{"formula": "reaction CoCp(CO)2* → Co(cyclo[CCHCHCHCH])(CO)2* + H* on Si-terminated CoSi2(111) precovered with 6.1 Co per nm²", "case": "surface cell area 1.49 nm²", "xc": "RPBE//rev-vdW-DF2", "energy of the transition state relative to the gas-phase reactant [eV]": -0.71, "energy of the transition state less that on the clean surface, both relative to the gas [eV]": -1.78}
{"formula": "NH3* decomposition to NH2* + H* over Rh(211) in the presence of coadsorbed ethylcyclopentadienyl (EtCp) at 1.7 nm⁻²", "case": "surface cell area 1.78 nm²", "xc": "RPBE//rev-vdW-DF2", "remark": "any barrier to entering the layer is left out", "energy of the transition state relative to the gas-phase reactant [eV]": 0.69}
{"formula": "the reaction Ru(acac)2(CO)2* → Ru(acac)2(CO)* + CO* on Ru(0001) precovered with 4.4 C2H5 per nm²", "case": "1.59 nm² cell, acac: acetylacetonate", "xc": "rev-vdW-DF2", "remark": "this method missed its lab check on clean surfaces' barriers; the layer rearranges into a higher form than its reference, and a lower one may exist; the search may have missed a lower arrangement of the layer; any barrier to entering the layer is left out", "energy of the transition state relative to the gas-phase reactant [eV]": -1.03}
{"formula": "SiH3Cl* dissociation to SiH3* + Cl* over Cl-precovered (8.0 nm⁻²), Si-terminated tetragonal WSi2(112)", "case": "surface cell area 1.24 nm²", "xc": "rev-vdW-DF2", "remark": "this method missed its lab check on clean surfaces' barriers; the layer has a lower arrangement that the search missed; the surface itself rearranges; may include a further rebuilding of the surface", "energy of the transition state relative to the gas-phase reactant [eV]": 1.78, "energy of the transition state less that on the clean surface, both relative to the gas [eV]": 1.85}